Computed values

- GaAlIn₂B₂N₆ (P1, #1): DFT (r2SCAN) lattice constant a 5.238 Å, lattice constant b 5.302 Å, lattice constant c 5.564 Å, density 5.360 g/cm³, mean distance to the nearest neighbour 1.633 Å, shortest distance from Al to its first shell of neighbours 1.829 Å